Simulation summary

Crystal; Symmetry; Case; Method; Remark; Result
GeSb2Te4; R3m, #160; two-dimensional structure, 1 monolayer; rev-vdW-DF2; doubtful; EA 4.4 eV
Mn3MgC; Pm-3m, #221; -; LDA; -; "density of states N(E) averaged over approximately E_F ± 0.4 eV 1.005 states/eV per atom; near-E_F spin polarization -20.20 %; max. atomic spin moment m_s 1.499 Bohr magnetons"
Cs2LiAgCl4; P4mm, #99; -; PBE+D3(BJ); -; volume per atom 30 Å^3/atom
InSe; -; two-dimensional structure; PBE; -; "unit-cell parameter a 4.071 Å; distance between the outermost atomic planes 5.373 Å"